DFT results

[PBEsol] La2TiZnAs2O2 in P-4m2, +1.5% uniaxial strain along [100]: D(E) averaged from about 0.2 eV below to about 0.2 eV above EF = 0.535 states/eV per atom, elastic strain energy = 1.718 meV/atom, uniaxial stress (tension positive) = 1.911 GPa